Computed values

When C6H9N3S2 in P2_1 is calculated with r2SCAN+D3(BJ), the formation energy from the elements is -0.11 eV/atom.

When Ni3O8RuSr in R-3m is calculated with PBEsol (remark: doubtful), the formation energy from the elements is -1.24 eV/atom.

We ran r2SCAN on MoTa2Ti in P4_2/mmc and found that its formation energy from the elements is -0.04 eV/atom.

When Mo2Co in I4/mcm is calculated with PET-OMat-S (machine-learned potential), the formation energy from the elements is 0.00 eV/atom.